Calculated properties

Crystal & Space group & System & Theory & Enthalpy relative to the Cmcm structure [meV/atom] \\
\hline
H1 Rb1 S1 & R3m, rhombohedral & at 3 GPa & r2SCAN & 12.16 \\